Computed values

Calculations on rhombohedral ordered In₀.₅Ga₀.₅F₃ [R3̄, No. 148] with DFT (PBEsol) yield a n_avg (long-wavelength limit, mean over directions) of 1.534 and a birefringence Δn (ne − no) of 0.012.
Calculations on ScAlO3 [R3c] with DFT (PBEsol) yield a n_avg (long-wavelength limit, mean over directions) of 2.057 and a birefringence Δn (ne − no) of -0.063.
With DFT (PBEsol), we obtain for Li4OBrI [I4mm] a n_avg (long-wavelength limit, mean over directions) of 1.973 and a birefringence Δn (ne − no) of -0.025.
Calculations on cubic AlO₆Sr₂V [Fm3̄m, No. 225] with DFT (PBEsol) yield a n_avg (long-wavelength limit, mean over directions) of 2.512 and a birefringence Δn (ne − no) of 0.000.
Calculations on Y2O2ClI [P4mm] with DFT (PBEsol) yield a n_avg (long-wavelength limit, mean over directions) of 2.134 and a birefringence Δn (ne − no) of -0.176.
Calculations on orthorhombic Ge₂NbO₆Sc [Amm2, No. 38] with DFT (PBEsol) yield a n_avg (long-wavelength limit, mean over directions) of 2.331.